Calculated properties

r2SCAN meta-GGA gives ordered In0.4Ga0.4Al0.2As in I-4m2 (remark: without LO-TO splitting) a highest phonon wavenumber at q = 0 (without LO–TO splitting) of 366 cm⁻¹.
DFT (PBEsol) gives ordered CdS0.5Te0.5 in P3m1 (remark: without LO-TO splitting) a highest phonon wavenumber at q = 0 (without LO–TO splitting) of 258 cm⁻¹.
r2SCAN meta-GGA predicts that SnCu2Ni2 in I4mm (remark: without LO-TO splitting) has a highest phonon wavenumber at q = 0 (without LO–TO splitting) of 231 cm⁻¹.
r2SCAN meta-GGA gives PtNb in P4/mmm (remark: without LO-TO splitting) a highest phonon wavenumber at q = 0 (without LO–TO splitting) of 188 cm⁻¹.
r²SCAN+D3(BJ) gives PtSnS2TeSe in C2/m (under uniaxial strain of -2.4% in the [010] direction) (remark: without LO-TO splitting) a highest phonon wavenumber at q = 0 (without LO–TO splitting) of 314 cm⁻¹.
rVV10 predicts that Li2H6PtO6 in P-3 (-1.5% (0001) biaxial strain) (remark: without LO-TO splitting) has a highest phonon wavenumber at q = 0 (without LO–TO splitting) of 3405 cm⁻¹.
PET-OMat-S+D3(BJ) (machine-learned potential) predicts that Sn4HfS6Se4 in P3m1 (-0.75% (0001) biaxial strain) (remark: without LO-TO splitting) has a highest phonon wavenumber at q = 0 (without LO–TO splitting) of 351 cm⁻¹.
DFT (PBEsol) gives Al4Mo2Sc in I4/mmm (remark: without LO-TO splitting) a highest phonon wavenumber at q = 0 (without LO–TO splitting) of 427 cm⁻¹.
CAM-B3LYP predicts that CdCu2GeS2Se2 in Fmm2 ((001)-plane biaxial strain: -3.6%, cell clamped out of plane) (remark: without LO-TO splitting) has a highest phonon wavenumber at q = 0 (without LO–TO splitting) of 403 cm⁻¹.
HSE06 hybrid DFT gives Mn2CaAs2 in P-3m1 (+2% (0001) biaxial strain) (remark: not the ground state; without LO-TO splitting) a highest phonon wavenumber at q = 0 (without LO–TO splitting) of 213 cm⁻¹.
DFT (PBEsol) predicts that SnCu2Sr in R-3m (remark: without LO-TO splitting) has a highest phonon wavenumber at q = 0 (without LO–TO splitting) of 207 cm⁻¹.
DFT (PBEsol) predicts that ordered NbNiSi0.25Ge0.75 in I4mm (remark: without LO-TO splitting) has a highest phonon wavenumber at q = 0 (without LO–TO splitting) of 401 cm⁻¹.
DFT (PBEsol) predicts that SnSiGe2 in P-4m2 (remark: without LO-TO splitting) has a highest phonon wavenumber at q = 0 (without LO–TO splitting) of 363 cm⁻¹.
WC predicts that Ti3N in P6322 (remark: without LO-TO splitting) has a highest phonon wavenumber at q = 0 (without LO–TO splitting) of 600 cm⁻¹.
r2SCAN meta-GGA predicts that ordered Ga0.5Al1.5NAs in P3m1 (in the GaAl3N2P2 lattice) (remark: without LO-TO splitting) has a highest phonon wavenumber at q = 0 (without LO–TO splitting) of 739 cm⁻¹.
PET-MAD-S 1.6 (machine-learned potential) gives Ta3N in P-6m2 (remark: without LO-TO splitting) a highest phonon wavenumber at q = 0 (without LO–TO splitting) of 587 cm⁻¹.